DFT results

pristine tungsten (110) substrate, surface W atom (bonded to 10 W, and to B of the adsorbate; level with the adsorbate-free surface's top heavy atom) beside the adsorbed product of the step BH3 → BH2* + H*, adsorbed at an areal density of 0.88/nm²
functional: RPBE ΔSCF on r2SCAN+rVV10 geometries
remark: its lab check passed, but had no case like this; the product may have lower forms
core-level W 4f7/2 binding energy (from the Fermi level, calibrated to one measured line): 31.22 eV
core-level W 4f7/2 binding-energy shift (relative to the substrate's own line): -0.17 eV